Computed values

| formula | case | functional | remark | total electron-impact ionization cross section at 50 eV [Å²] | total electron-impact ionization cross section at 70 eV [Å²] | total electron-impact ionization cross section at 100 eV [Å²] | total electron-impact ionization cross section at 200 eV [Å²] | total electron-impact ionization cross section at 500 eV [Å²] | total electron-impact ionization cross section at 1000 eV [Å²] |
|---|---|---|---|---|---|---|---|---|---|
| gaseous W(NtBu)(NMe2) | name: (tert-butylimido)(dimethylamido)tungsten | binary-encounter-Bethe (BEB) theory on G0W0 levels//ωB97X-D3(BJ) | not checked against measurements; a ground state's spin is unsure | 28.6 | 29.8 | 28.7 | 22.4 | 13.0 | 7.87 |